Calculated properties

[DFT-r2SCAN] InGaZnO₄ in the amorphous state, O atom (bonded to 1 In, 1 Ga and 2 Zn; 2.63 Å from the defect) at an O vacancy holding one H (charge -1; as H on metal; the missing O was bonded to 3 In and 1 Zn; nearest metals Zn at 1.5 Å, Zn at 1.7 Å, Zn at 1.8 Å, Zn at 2.4 Å and Zn at 3.2 Å) (remark: such values missed their lab check; a learned potential made the glass; metals trap two of the electrons, and in HSE06 such forms are almost never as stable as charge +1; includes a lasting rearrangement of the glass): quadrupole coupling C_Q of ¹⁷O = -3.80 MHz, field-gradient asymmetry η = 0.65